Calculations on the reaction Mo(CO)6 → MoC6O6(NH2)* (in which the surface's Si-N bond parts, with what it took from the surface in brackets) at a full inhibitor layer of HCOOH (bound by HCOOH + NH2* → CHO2* + NH3; 4.3 per nm²), less one molecule per cell, on non-crystalline Si$_{3}$N$_{4}$ with 4.3 surface NH$_{2}$ and 4.3 surface NH per square nanometer (1.16 nm² cell, gas at 10 Pa) with transition-state theory on optB88-vdW//r2SCAN+rVV10 (remark: not checked against measurements; an unconfirmed saddle; its edge-sharing tetrahedra may be unusually reactive; one patch of a glass that a learned potential made; the slab has a lower form; with estimated vibrations) yield a log10 of the net rate per site in s⁻¹, ignoring competing reactions (150 °C) of -10.0, a log10 of the net rate per site in s⁻¹, ignoring competing reactions (250 °C) of -8.5 and a log10 of the net rate per site in s⁻¹, ignoring competing reactions (350 °C) of -7.5.

Calculations on the reaction Et2S → C4H9S* + H* (by C-H scission; Et2S = diethyl sulfide) on pristine Cu(111) (0.88 nm² cell, gas at 10 Pa) with transition-state theory on r2SCAN+rVV10 (remark: this method missed its lab check on sticking probabilities; assumes that the H is carried off) yield a log10 of the net rate per site in s⁻¹, ignoring competing reactions (150 °C) of -1.6, a log10 of the net rate per site in s⁻¹, ignoring competing reactions (250 °C) of 0.2, a log10 of the net rate per site in s⁻¹, ignoring competing reactions (350 °C) of 0.3 and a log10 of the net rate per site in s⁻¹, ignoring competing reactions (450 °C) of 0.4.